Calculated properties

MACE-MPA-0 (machine-learned potential) run on VCoSi (space group Pnma), (100) surface, 5.9 Å film finished: surface energy γ = 2.9 J/m2
DFT (LDA) run on Co2NiCu2(001) slab (space group No. 71), thickness t = 6.2 Å (remark: doubtful: it includes the strain energy of another functional's geometry) finished: surface energy γ = 3.8 J/m2